InGaZnO4 (amorphous, low density, 4.75 g/cm³), O atom (neighbours Ga at 1.81 Å (which has 4 O), Zn at 1.90 Å (4 O), Zn at 1.92 Å (4 O)), sample 5, generated by quenching, no defect introduced, smeared by 1 eV, energy axis anchored to the peak position measured for ZnO
functional: r2SCAN with half a core hole
remark: such values missed their lab check; a learned potential made the glass
onset of the O K-edge absorption (where the cross-section reaches 0.25 Mb): 532.82 eV
centroid of the O K-edge absorption (over 528 to 548 eV): 538.94 eV
peak energy of the O K-edge absorption (1st of 3 peaks): 535.9 eV
peak energy of the O K-edge absorption (2nd of 3 peaks): 543.3 eV
peak energy of the O K-edge absorption (3rd of 3 peaks): 546.7 eV

amorphous indium-zinc oxide (2:1 In:Zn), O atom (neighbours In at 2.08 Å (which has 5 O), In at 2.08 Å (5 O), In at 2.18 Å (6 O)), sample 4, generated by quenching, no defect introduced, smeared by 1 eV, energy axis anchored to the peak position measured for ZnO
functional: LAK with a full core hole on r2SCAN geometries
remark: such values missed their lab check; a learned potential made the glass
onset of the O K-edge absorption (where the cross-section reaches 0.25 Mb): 531.17 eV
centroid of the O K-edge absorption (over 528 to 548 eV): 538.36 eV
peak energy of the O K-edge absorption (1st of 3 peaks): 532.8 eV
peak energy of the O K-edge absorption (2nd of 3 peaks): 537.2 eV
peak energy of the O K-edge absorption (3rd of 3 peaks): 545.7 eV